DFT results

Crystal, Symmetry, Theory, Lowest q = 0 optical phonon frequency ν_opt (minus sign if imaginary) [cm-1]
NbCr2C2, R-3m, PBEsol, 147.8
MgAs2, I4122, LDA, 75.47
LiO2Cl, Cmcm, PET-OMat-S+D3(BJ) (machine-learned potential), 47.92
Ba2Sr2As2O, I4/mmm, MACE-MPA-0 (machine-learned potential), 57.72